Computed values

Ba2IrZn6 (P-3m1) was studied in PET-OMat-S (machine-learned potential) (remark: doubtful: it relaxed to a cell whose proportions differ from the given one's by over 8%), where its C44 equals 16.79 GPa, its highest zone-center phonon frequency of the computed cell equals 205.8 1/cm, its Hill-averaged Poisson ratio equals 0.301, its longitudinal wave velocity of the polycrystalline aggregate equals 2.828 km s⁻¹, its transverse acoustic velocity v_T in polycrystalline form equals 1.509 km s⁻¹ and its θ_D^el equals 173.1 K.
Within PET-OMAD-S (machine-learned potential), 2H-BaNiO3 (P63/mmc) is found to have a C44 of 1.09 GPa and a Hill-averaged Poisson ratio of 0.394.
Within PET-OMat-S (machine-learned potential), TiNb2Mo4Al (R-3m) is found to have a C44 of 43.62 GPa, a Hill-averaged Poisson ratio of 0.378, a longitudinal wave velocity of the polycrystalline aggregate of 5.479 km s⁻¹, a transverse acoustic velocity v_T in polycrystalline form of 2.424 km s⁻¹ and a θ_D^el of 321.5 K.
W3Mo3Cr2N8 (P3m1) was studied in MACE-MPA-0 (machine-learned potential), where its C44 equals 186.4 GPa and its Hill-averaged Poisson ratio equals 0.300.